Calculated properties

When FePd5S (iron palladium sulfide) (P4/mmm) is calculated with r²SCAN, the resistivity times mean free path along worst axis is 38.3 ×10⁻¹⁶ Ω m².